DFT results

crystal; symmetry; case; theory; remark; ω_max(Γ) [cm⁻¹]
TiNbAs; P4/nmm; -; PET-OMAD-S (machine-learned potential); without LO-TO splitting; 293
Mo3Cr; Immm; -; HSE06 hybrid DFT; without LO-TO splitting; 313
BaCaZn2Si2; P-3m1; -; r2SCAN meta-GGA; without LO-TO splitting; 293
Na2AgCl3; Immm; +1% biaxial strain in the (001) plane; PET-OMat-S+D3(BJ) (machine-learned potential); without LO-TO splitting; 191
K5AuO2Te; P4/mmm; -; HSE03+SOC; without LO-TO splitting; 601
In2PbBr2I2; C2/m; -; DFT (PBEsol); without LO-TO splitting; 116
Ti2TaMo3; Cmm2; -; EAM (force field); without LO-TO splitting; 283
OsSi4As4; P1; -; DFT (PBEsol); without LO-TO splitting; 450
BaCuSb; P-6m2; -; DFT-LDA; without LO-TO splitting; 185
TaN2F4; P-1; on the lattice of VN2F4; rVV10; without LO-TO splitting; 2322
Co2FeSi; Fm-3m; -1.2% uniaxial strain along [001]; DFT (PBEsol); without LO-TO splitting; 332
Sc2HfTe4; Cmmm; -; r2SCAN meta-GGA; without LO-TO splitting; 226
Na3Sr3AsSb2; P-62m; on the lattice of Na3Ba3AsSb2; DFT (PBEsol); without LO-TO splitting; 176
CdZn4SeTe4; R3m; -1.2% biaxial strain in the (10-10) plane; r2SCAN meta-GGA; without LO-TO splitting; 225
Cr2InB2; Cmmm; +3% uniaxial strain along [010]; DFT (PBEsol); without LO-TO splitting; 914
Fe2BiSbO8; Immm; +0.8% uniaxial strain along [100]; HSE06 hybrid DFT; without LO-TO splitting; 741